{"formula": "NiTeO4", "sg": "I41/a", "xc": "r2SCAN", "largest atomic moment [μB]": 1.65, "magnetisation [T]": 0.00, "lead of parallel spins over the best other order [meV per magnetic atom]": -20}